Crystal & Space group & Method & Result \\
\hline
TaPd5Au2 & I4/mmm & DFT (r2SCAN) & volume 16 Å³/atom \\
Sc4AgS2 & Cmcm & DFT (r2SCAN) & width of the energy range where the principal components of Re ε differ in sign 0.00 eV; mean imaginary part of the interband dielectric function from 800 to 2500 nm 29 \\
La8CoCu2 & C2/m, #12 & DFT (r2SCAN) & Js 0.038 T; spin polarization of the density of states at the Fermi level 10 % \\
RbTl2MoBr6 & P2_1/c, #14 & r²SCAN+U+rVV10 & centre of gravity of the occupied Mo 4d states with respect to the top of the valence band -2.72 eV; Br 4p PDOS per atom integrated over occupied states 5.4; centre of gravity of the occupied Br 4p states with respect to the top of the valence band -1.96 eV \\
C15H15N5O2 & P-1, #2 & r²SCAN+rVV10 & effective mass of electrons 10.00 m_e \\
Lu2CTe & P6_3/mmc, #194 & DFT (r2SCAN) & volume-normalized absorption cross section of a small nanosphere in water (400–700 nm) 13 μm²/μm³; volume-normalized absorption cross section of a small nanosphere in water (700–1350 nm) 3.5 μm²/μm³ \\
C12H12BrIO2 & P-1, #2 & r²SCAN + spin-orbit coupling & spin-orbit-induced spin splitting in the valence band 0.00 meV; k-linear spin-splitting coefficient of the valence band 0.00 eV Å; spin-orbit-induced spin splitting in the conduction band 0.00 meV; conduction-band spin-splitting coefficient α 0.00 eV Å \\
Na2CuCl4 & C2/m, #12 & DFT (r2SCAN) & b-axis hole effective mass 6.5 m_e; hole eff. mass (17° from [10−1]) 8.2 m_e; hole eff. mass (20° from [101]) 11 m_e \\
Ca2Pt4Al3Sn & P-4m2 & DFT (r2SCAN) & N(EF) with SOC 0.49 per eV per atom \\
SrPd5Ge2 & Immm, #71 & DFT (r2SCAN) & bulk modulus K 112 GPa \\
Tl2LaNpSe4 & P2/m, #10 & r²SCAN+rVV10 & separation of the two highest valence bands in the VBM spin channel 0.25 eV \\
Rb3Mg2PuCl9 & P-3m1, #164 & r²SCAN+rVV10 & electron effective mass for density of states calculations 0.24 m_e; effective density of states in the conduction band at 300 K 2.9e+18 cm⁻³; energy offset of the next same-spin conduction band 0.32 eV; spin splitting between the conduction band edges 0.17 eV; hole effective mass mh* 44 m_e; DOS effective mass m*_DOS (holes) 11 m_e \\
SrIn2 & P63/mmc & DFT (r2SCAN) & ⟨V_Bader⟩(Sr) 20.9 Å³; ⟨V_Bader⟩(In) 34.3 Å³ \\
ScZrInGa & P4mm, #99 & DFT (r2SCAN) & E_form -0.5 eV atom⁻¹ \\
Pt2InTe3 & P-3m1, #164 & hybrid DFT (HSE06) & calculated energy gap including spin-orbit interaction 0.00 eV \\
NiRh5Al6 & Immm, #71 & DFT (r2SCAN) & Ni–Al nearest-neighbor distance 2.54 Å; Rh–Al nearest-neighbor distance 2.56 Å \\